First-principles data

[PBE+U] AgCr₂K₂O₈Rb (P3̄m1) (remark: doubtful: it includes the strain energy of another functional's geometry): enthalpy of mixing ΔH_mix from the P3̄m1 end members K₃AgCr₂O₈ and Rb₃AgCr₂O₈ = -5.078 meV/atom